Calculated properties

Within ωB97M-V/SMD//B3LYP-D4, the aqueous-phase reaction Si(GeH3)(SiH3)(OH)-SiH3 + F⁻ (Si–Si cleavage, SiGe cluster model) (3 additional explicit water molecules, 1 M etchant, associative mechanism) (remark: this method missed its lab check; the change with temperature is unreliable) is found to have a free energy of activation ΔG_act (80 °C, max. rise from reactants or any prior minimum) of 76.2 kJ mol⁻¹ and a log10(k_Eyring/s⁻¹) per bond at 80 °C with 1 mol/L etchant of 1.6.
Within PBE0-D3(BJ) on r2SCAN+rVV10 geometries, one Ar atom in amorphous SiOCN with 11% H (modelled as Si40O40N18C10H14) (at one cell's bottleneck, in a ring of 9 Si, 2 C, 4 N and 3 O atoms, centred 1.92 Å from the nearest atom of the undisturbed glass, closest contact Ar to H 2.41 Å) (remark: not checked against measurements; the glass is a bond-switching model) is found to have a permeation barrier (highest point on the lowest-barrier path through the glass, relative to the free gas) of 1.16 eV and an energy barrier for diffusion along the easiest path through the glass (highest point minus lowest-energy site) of 1.43 eV.
the polar dissociation of an isolated Co(O)H molecule to CoO⁺ and H⁻ by electron impact was studied in B2GP-PLYP-D3(BJ)//ωB97X-D3(BJ) (remark: not checked against measurements), where its thermodynamic threshold energy at 0 K equals 10.68 eV.
the gas-phase dissociative electron attachment e⁻ + Al(NEtMe2) → Al⁻ + NEtMe2 was studied in ωB97M-V//ωB97X-D3(BJ) (remark: not checked against measurements), where its thermodynamic threshold energy at 0 K equals 0.26 eV.
Within r2SCAN molecular dynamics, one impact of a neutral 6.8 eV Xe atom on bare Pt(111) (incident at 45° from the normal, on a line that passes 1.72 Å from Pt at the top and 1.99 Å from Pt at the top, slab at 0 K) (remark: one trajectory, not a mean) is found to have a depth of the lowest point of the Xe trajectory below the topmost target atom (negative above it) of -1.95 angstrom, a distance of closest approach between the projectile and any Pt atom of 2.23 angstrom and a highest recoil energy among the slab's platinum atoms of 0.96 eV.
Slip by 1/6[11-2] on the (111) plane in cubic Ir (Fm-3m, cubic) was studied in r2SCAN (remark: not checked against measurements), where its unstable SFE with out-of-plane relaxation only equals 730 mJ/m², its normalised shear displacement at the peak of the γ-line, out-of-plane relaxation only equals 0.58, its peak restoring shear stress from the GSFE curve, normal-only relaxation equals 12.98 GPa and its generalised stacking fault energy at complete slip, with relaxation restricted to the normal direction equals 438 mJ/m².
Within HSE06 on r2SCAN geometries, an O atom (bonded to 1 In, 2 Ga and 1 Zn; 3.90 Å from the defect) at an O vacancy (charge +2; the missing O was bonded to 2 In, 1 Ga and 1 Zn; nearest metals Zn at 2.0 Å, Ga at 2.4 Å, In at 2.4 Å, In at 2.4 Å and Zn at 3.2 Å) in In-Ga-Zn oxide (amorphous, 2:1:2 metal atomic ratio) (remark: such values missed their lab check; a learned potential made the glass; includes a lasting rearrangement of the glass; the sign means little, as η is near 1) is found to have a ¹⁷O C_Q of -3.00 MHz.
Within r2SCAN+rVV10, the TiN/Al0.67Sc0.33N/TiN stack in short circuit ((0001)-oriented wurtzite film, Ti-terminated (111) electrodes) (8 cation planes thick, ordered alloy with zigzag chains of the rarer cation, rock-salt TiN strained to fit the film, abrupt single-domain model, with 1/3 N removed for each outermost cation at its top interface, polarized toward the top interface) (remark: not checked against measurements; the electrode is strained by up to 5.6%; includes any change in the interface's reconstruction) is found to have an energy change from the stoichiometric interface (relative to N2 at 0 K, uncorrected) of 3.48 eV per N removed.